## rhombohedral antimony [R-3m, no. 166], under biaxial strain of +2.4% in the (0001) plane
PET-OMat-S (machine-learned potential) results
strain energy: 9.359 meV per atom
half-trace of the in-plane stress tensor (compression negative): 1.922 GPa